Calculated properties

Hf5Sc3N8 (No. 166) / DFT (PBEsol) / bulk modulus: 256 GPa